Crystal  System  Method  Remark  Relative Gibbs energy of the post-reaction complex (25 °C, separated reactants as zero) [kJ/mol]
HF$_{2}$⁻-mediated Si–N bond scission in the SiBN model cluster Si(NH$_{2}$)$_{3}$-NHBH$_{2}$ in water  3 additional explicit water molecules, 1 M etchant, associative mechanism  ωB97M-V/SMD//B3LYP-D4  this method missed its lab check  -52.5
Si–C bond cleavage in the SiC or SiCO cluster model SiF$_{3}$-CH$_{2}$SiH$_{3}$ by HF$_{2}$⁻ in aqueous solution  3 additional explicit water molecules, 1 M etchant, associative mechanism  DLPNO-CCSD(T)/CBS//B3LYP-D4 plus ωB97M-V/SMD solvation  this method missed its lab check  -90.8
HF$_{2}$⁻-mediated Si–O bond scission in the SiO$_{2}$ model cluster SiF$_{3}$-OSiH$_{3}$ in water  3 additional explicit water molecules, 1 M etchant, associative mechanism  r2SCAN-D4/SMD//B3LYP-D4  this method missed its lab check  -47.7
Si-Si bond cleavage in SiF$_{3}$-SiH$_{3}$ (a cluster model of silicon) by OH⁻ in aqueous solution  3 additional explicit water molecules, 1 M etchant, associative mechanism  r2SCAN-D4/SMD//B3LYP-D4  this method missed its lab check  -175.5